| crystal | space group | system | theory | remark | result |
|---|---|---|---|---|---|
| PuSn$_3$ | Pm$\bar{3}$m, no. 221 | - | HSE | not the ground state | elastic stiffness constant C$_{44}$ 43.19 GPa; maximum site-projected spin moment 5.182 Bohr magnetons; Voigt-Reuss-Hill Poisson ratio ν$_{VRH}$ 0.292; speed of sound (longitudinal, polycrystalline) 3.292 km s⁻¹; shear sound speed (polycrystalline) 1.784 km s⁻¹; Debye characteristic temperature from elastic data 201.8 K |
| LiNbPtZn | F$\bar{4}$3m, no. 216 | - | GGA-PBEsol | - | hole effective mass (harmonic mean over directions) 0.217 m_e; Hill-averaged shear modulus G$_H$ 75.57 GPa; Hill Young's modulus E$_H$ 196.6 GPa; elastic stiffness constant C$_{11}$ 212.3 GPa; elastic stiffness constant C$_{12}$ 140.2 GPa |
| KGaS2 | I-42d | - | SCAN | - | volume per atom 25.1 Å³/atom |
| K2AgCoCl6 | P-3m1 | - | PET-OMat-S (machine-learned potential) | - | volume per atom 28.1 Å³/atom |
| YGaO3 | Imma | - | SevenNet-0+D3(BJ) (machine-learned potential) | - | Hill-averaged shear modulus G$_H$ 63.01 GPa; Hill Young's modulus E$_H$ 168.7 GPa; Voigt-Reuss-Hill Poisson ratio ν$_{VRH}$ 0.339; speed of sound (longitudinal, polycrystalline) 6.499 km s⁻¹; shear sound speed (polycrystalline) 3.211 km s⁻¹; Debye characteristic temperature from elastic data 479.2 K |
| C4Br2F6Te | C2/c | at 3 GPa | r²SCAN+rVV10 | - | CBM effective mass 2.68 m_e |
| GaRu$_2$W | P4/mmm, no. 123 | - | MACE-MPA-0 (machine-learned potential) | - | elastic stiffness constant C$_{44}$ 121.5 GPa; Voigt-Reuss-Hill Poisson ratio ν$_{VRH}$ 0.337; speed of sound (longitudinal, polycrystalline) 5.472 km s⁻¹; shear sound speed (polycrystalline) 2.713 km s⁻¹; Debye characteristic temperature from elastic data 372.6 K |
| Ac$_2$I$_2$Si | P$\bar{3}$m1, no. 164 | +2% (0001) biaxial strain, out-of-plane dimension fixed | rev-vdW-DF2 | - | hole effective mass (harmonic mean over directions) 0.499 m_e; strain energy per atom 6.662 meV per atom; direction-averaged in-plane stress σ$_{ip}$ (positive for tension) 1.268 GPa |